Calculated properties

[HSE06 on r²SCAN geometries] amorphous InZnO_x (In/Zn = 1/3), Zn atom (bonded to 4 O at 1.94 to 2.03 Å), quenched, defect-free, sample ID 7 (remark: such values missed their lab check; a learned potential made the glass): ⁶⁷Zn quadrupole coupling C_Q (eQV_zz/h) = -11.0 MHz